According to r2SCAN meta-GGA, cubic BeTe (space group No. 216) (in tension along [110], other stresses relaxed) has an energy relative to the unstrained structure at 30% tensile strain of 337.9 meV/atom and an energy relative to the unstrained structure at 32.5% tensile strain of 372.9 meV/atom.
At the r2SCAN meta-GGA level, monoclinic Cu6Sn5 (space group No. 15) (η′-phase structure, axes b < c < a, β = 98°, in shear on (100) along [010], other stresses relaxed) shows an elastic strain energy per atom at a shear strain of 19% of 75.2 meV/atom, an elastic strain energy per atom at a shear strain of 21% of 89.1 meV/atom and an elastic strain energy per atom at a shear strain of 24.5% of 112.8 meV/atom.
At the r2SCAN meta-GGA level, hexagonal SiC (space group No. 186) (wurtzite structure, in shear on (0001) along [2-1-10], other stresses relaxed) shows an elastic strain energy per atom at a shear strain of 1.4% of 1.0 meV/atom, an elastic strain energy per atom at a shear strain of 3.5% of 6.5 meV/atom, an elastic strain energy per atom at a shear strain of 7% of 26.0 meV/atom, an elastic strain energy per atom at a shear strain of 10.5% of 57.9 meV/atom, an elastic strain energy per atom at a shear strain of 14% of 101.7 meV/atom and an elastic strain energy per atom at a shear strain of 17.5% of 156.2 meV/atom.
At the r2SCAN meta-GGA level, TiN (space group Fm-3m) (in biaxial tension in (110), equal strains in the plane, free along its normal) (remark: run without spin, though a magnetic state lies lower at the highest stress; past the first instability in r2SCAN) shows an energy relative to the unstrained crystal at 8% in-plane biaxial strain of 200.2 meV/atom.